Compound; Space group; System; Theory; Remark; Result
Ti₂ZnN; R3̄m; -; mBEEF; -; "density of states within about 0.2 eV of the Fermi energy 0.601 states/eV per atom; mean carrier speed at the Fermi energy 3.078 10⁵ m/s"
silver gallium selenide; Amm2; -; DFT (LDA); -; density of states within about 0.4 eV of the Fermi energy 0.232 states/eV per atom
PtNiAl₂; I4̄m2; -; DFT-PBEsol; -; "product of resistivity and electron mean free path, averaged over directions 13.47 10⁻¹⁶ Ω m²; ρ0λ within the basal plane 11.53 10⁻¹⁶ Ω m²; ρ0λ along c 20.33 10⁻¹⁶ Ω m²; Poisson's ratio (Voigt–Reuss–Hill average) 0.370"
CsScSe₂; R3m; -; DFT-PBEsol; -; frequency of the lowest Γ-point optical mode (negative values denote imaginary frequencies) 62.11 cm⁻¹
W6GeSi; Pm-3; -; DFT (LDA); -; mean atomic volume 14.7 Å^3/atom
Sr₄ZnCdP₂As₂; Pm; -; DFT-r2SCAN; without LO-TO splitting; highest phonon wavenumber at q = 0 (without LO–TO splitting) 345 cm⁻¹
Pb₃HgSe₂Te₂; P3m1; -; vdW-DF3-opt1; -; electron band mass 0.10 m0
YTiPdCu; F4̄3m; -; HISS; doubtful: the cell is unstable against strain in DFT; bulk modulus B0 82 GPa
Zn₅NiV₄O₁₆; C2/m; -; MACE-MPA-0 (machine-learned potential); -; bulk modulus B0 113 GPa
MgSbS₂I; C2/m; -; vdW-DF; -; mean atomic volume 27.9 Å^3/atom
LiKAl₂S₄; I4̄; -; DFT-PBEsol; -; "frequency of the lowest Γ-point optical mode (negative values denote imaginary frequencies) 92.74 cm⁻¹; relative permittivity εr (electronic contribution, averaged over directions) 4.337; directionally averaged long-wavelength refractive index 2.083; double refraction (ne − no) -0.042"
CsInBr₂; R3̄m; +0.75% isotropic strain within the (0001) plane; DFT-r2SCAN; -; strain perpendicular to the (0001) plane -1.170 %